Simulation summary

With GGA-PBEsol, we obtain for the band of the Si-O stretch of OH bonded to Si (mixed with the motion of the slab's own bonds; bend of OH bonded to Si; the higher in wavenumber of 2 such; 2 modes per cell) at the reacting site after the step O-MoCl4* + N2H4 → O-MoCl3(NHNH2)* + HCl (earlier: MoCl5 binds at O-H and loses Cl as HCl) on α-cristobalite SiO2(101) surface with 4.9 single silanol groups per nm² (1.6 nm² cell) (remark: such values missed their lab check in r2SCAN+rVV10; the product may have lower forms) an intensity-weighted mean harmonic frequency of 976 1/cm.